We ran r2SCAN+rVV10 on the reaction Ru(cymene)(chd) → Ru(chd)* + cymene* (Ru(cymene)(chd) = (1,3-cyclohexadiene)(p-cymene)ruthenium) at a full inhibitor layer of butanethiol (bound by BuSH → C4H9S* + ½ H2; 5.6 per nm²), less one molecule per cell, on pristine (100) surface of TiN (1.78 nm² cell) (remark: not checked against measurements; a surface atom is drawn up, over an unknown barrier; from a constrained structure, not a true saddle; its electronic state is in doubt; the reference layer relaxed to a lower form) and found that its ΔE_TS (vs. separated reactants) is 5.96 eV, its activation barrier from the adsorbed state is 6.64 eV and its ΔE‡ shift of the TS level by the inhibitor (inhibited − uninhibited, best site on each) is 6.14 eV. When the reaction Hf(NMe2)4 → Hf(NMe2)3* + NMe2* (Hf(NMe2)4 = tetrakis(dimethylamido)hafnium) at a full inhibitor layer of butanethiol (bound by BuSH → C4H9S* + ½ H2; 6.1 per nm²) on clean (110) facet of W (1.48 nm² cell) is calculated with rev-vdW-DF2//r2SCAN+rVV10 (remark: not checked against measurements; from a constrained structure, not a true saddle), the ΔE_TS (vs. separated reactants) is 8.74 eV, the activation barrier from the adsorbed state is 9.16 eV and the ΔE‡ shift of the TS level by the inhibitor (inhibited − uninhibited, best site on each) is 11.74 eV.